Calculated properties

Formula & System & Functional & Remark & E(S=1) − E(S=2) [kJ mol⁻¹] & Energy of the broken-symmetry singlet relative to the quintet [kJ/mol] \\
\hline
gaseous Fe(Me-amd)2 & Me-amd: N,N'-dimethylacetamidinato & PBE0-D3(BJ) & a ground state's spin is unsure & 27.6 & 79.2 \\